First-principles data

1. Pb-doped SiGe (F-43m, 6.25% of Si sites substituted, 1.5×10²¹ cm⁻³), ordered alloy, periodic array of neutral dopants, at the undoped r2SCAN lattice, site symmetry -43m: DFT (r2SCAN) (remark: not checked against measurements) average first-shell distance around lead 2.617 angstrom, off-centre displacement of lead 0.00 angstrom, mean radius R1 of the replaced atom's first coordination shell in the dopant-free host 2.402 angstrom